Calculated properties

sX-LDA predicts that MgTa2C (space group P63/mmc) has a theoretical band-gap energy of 0.00 eV.